According to r2SCAN meta-GGA, the (0001) surface of SiC (space group P63mc) (wurtzite structure, 20.2 Å slab, relaxed in the 1×1 cell, cut between atomic planes 1.90 Å apart, with Si outermost on one side and C on the other, on the side cut with C outermost, for the C atom 2.38 Å below the outermost atom) (remark: may depend on the slab's thickness) has an outward displacement from the ideal bulk position of -0.02 angstrom, an in-plane shift Δr∥ from the bulk lattice site of 0.00 angstrom, a Bader effective charge Q of -2.69 e, a minimum C-Si distance of 1.876 angstrom and a magnetic moment on the atom of 0.10 μ_B. According to r2SCAN meta-GGA, an O vacancy with one H 3.7 Å away (charge 0; as H on metal; the missing O was bonded to 3 Ga; the metals nearest to the vacant site are Ga at 1.8 Å, Ga at 1.9 Å, In at 2.7 Å, Ga at 2.9 Å and Ga at 3.8 Å) in amorphous In-Ga oxide (In:Ga = 1:2) (remark: not checked against measurements; a learned potential made the glass; this form is never the stable one in HSE06) has a second-moment width √M2 of the full In, Ga and H ESR hyperfine envelope of 106.7 mT, a second-moment width √M2 of the full In, Ga and H ESR hyperfine envelope omitting the nucleus with the largest share of M2 of 19.7 mT and a spin participation ratio (as a fraction of a cell of about 180 atoms) of 0.033. At the HSE06 on r²SCAN geometries level, Ru migration by the vacancy mechanism in HfC (space group Fm-3m) (on C's site, paired with a vacancy of C) (remark: not checked against measurements; a hybrid on so coarse a k-mesh is unreliable in a metal; activation energies built on it missed their lab check) shows a barrier to long-range 3D migration of 2.65 eV. According to RPBE//rev-vdW-DF2, the reaction NiCp(NO)(g) + 2 SiH3N(CH3)2(g) → NiSi2(s) + 3/5 CpH(g) + C2H2(g) + 3 HCN(g) + CO(g) + 36/5 H2(g) (remark: this method missed its lab check, putting depositions too far uphill) has a ΔEel for the reaction of 5.94 eV, a Gibbs reaction energy at 200 °C, all gases at 1 bar each of -1.62 eV, a Gibbs reaction energy at 300 °C, all gases at 1 bar each of -2.91 eV and a Gibbs reaction energy at 400 °C, all gases at 1 bar each of -4.22 eV. According to HSE06 hybrid DFT, C_O-Sc_Hf in monoclinic hafnium(IV) oxide (in its lowest form at each charge) (remark: the spin is unsure; the supercell may bias an open shell's anisotropy; not checked against measurements) has a change in charged-state formation energy at EF = VBM, q = +1, hydrostatic ΔV/V = -1.5% of -3 meV, a change in charged-state formation energy at EF = VBM, q = +1, hydrostatic ΔV/V = +1.5% of -18 meV, an E_form(ε_biax = -2%) − E_form(ε_biax = 0), (001) plane, q = +1, EF = EV of -77 meV, an E_form(ε_biax = +2%) − E_form(ε_biax = 0), (001) plane, q = +1, EF = EV of 0 meV, a change in defect formation energy at -1% strain under uniaxial stress along [100], charge state +1, Fermi level at the VBM of 18 meV and a change in defect formation energy at +1% strain under uniaxial stress along [100], charge state +1, Fermi level at the VBM of -24 meV. At the TASK on r²SCAN geometries level, Zn2SnO4 (P4122) with Ti on 3.12% of the Zn sites (7.7×10²⁰ cm⁻³) (periodic array of neutral dopants, site beside 6 O, at the undoped r2SCAN lattice, no spin-orbit coupling) (remark: the same calculation in HSE06 missed its lab check) shows an EF relative to the VB edge of 3.765 eV, a blue shift of the absorption edge of 0.864 eV, an electron optical mass of 0.427 m_e and a Drude plasma frequency of 1.58 eV. At the B3LYP-D4/C-PCM level, the intermediate in the aqueous oxidation of the Si-Ge bond of SiH2(GeH3)-GeH3 (a cluster model of SiGe) by HO2⁻ (2 further explicit waters, etchant at 1 mol/L, multistep oxidation; at this point: adduct) shows an internuclear distance of the scissile Si–Ge bond to the leaving group of 2.580 angstrom, a Si–O distance to the incoming group of 1.851 angstrom and a bond angle between the newly attached and departing groups of 177 degrees. At the HSE06 on r²SCAN geometries level, heavily zinc-doped 3C-SiC (F-43m, doping concentration 3.0×10²¹ cm⁻³, 6.25% C-site substitution) (periodic array of neutral dopants, at the undoped r2SCAN lattice, no spin-orbit coupling) (remark: not checked against measurements) shows a ΔE_CBM (doped minus undoped, host cores aligned) of 0.150 eV, a band-unfolding weight of the CBM state of 91 %, a percentage contribution of zinc to the conduction band minimum (CBM) of 6.5 % and a CB edge exchange splitting (minority spin minus majority spin) of 0.080 eV.